DFT results

[r2SCAN meta-GGA] CaSi2B2O8(0 0 1) in P-1, #2, outermost layer O, subsurface O and O, from the bulk band edges: E_vac − E_CBM = 1.1 eV
[HSE06 hybrid DFT] AgCrF4(1 0 0) in P2_1/c, #14, outermost layer a half-occupied layer of Ag, subsurface F, from the bulk band edges: E_vac − E_CBM = 2.6 eV
[r2SCAN+rVV10] K6MnS4 in P63mc, (10-10) surface, ending in K over 2 K, from the bulk band edges: E_vac − E_CBM = 0.6 eV
[HSE06 hybrid DFT] HfZr3O8(0 0 1) in I-42m, #121, outermost layer 2 O, subsurface 2 Zr, from the bulk band edges: E_vac − E_CBM = 3.1 eV
[HSE06 hybrid DFT] Ca2GaNbO6(1 1 1) in C2/m, #12, outermost layer 2 O, subsurface O, from the bulk band edges: E_vac − E_CBM = 2.5 eV
[r2SCAN meta-GGA] germanium nitride(3 1 0) in I-43d, #220, outermost layer 2 Ge, subsurface N, from the bulk band edges: E_vac − E_CBM = 3.8 eV
[HSE06 hybrid DFT] Ba4FeRuO8(0 1 0) in Cmmm, #65, outermost layer Ba2O2, subsurface FeRuO4, from the bulk band edges: E_vac − E_CBM = 1.6 eV
[HSE06 hybrid DFT] Nb2Rh2GaSb(0 0 1) in I-42d, #122, outermost layer Nb2GaSb, subsurface 2 Rh, from the bulk band edges: E_vac − E_CBM = 3.8 eV
[r2SCAN meta-GGA] calcium cyanamide(10-14) in R-3m, #166, outermost layer N, subsurface CaC, from the bulk band edges: E_vac − E_CBM = 1.7 eV
[r2SCAN meta-GGA] W3TeO12(1 0 0) in P1, #1, outermost layer 2 O, subsurface O and WTe, from the bulk band edges: E_vac − E_CBM = 7.2 eV
[HSE06 hybrid DFT] BaMg2Sb2 in I4/mmm, (101) surface, ending in Sb over Mg, from the bulk band edges: E_vac − E_CBM = 3.9 eV
[HSE06 hybrid DFT] alpha-vanadyl sulfate(0 0 1) in P4/n, #85, outermost layer O, subsurface 4 O, from the bulk band edges: E_vac − E_CBM = 4.8 eV